Computed values

DFT-LDA gives an SnS-type monolayer of GeS (at +2% strain along the armchair axis with the other axis held, in a form with the polar displacement turned along the zigzag axis, on the polar form's lattice) (remark: not checked against measurements) a total energy with respect to the polar structure of 116.56 meV per 4-atom cell.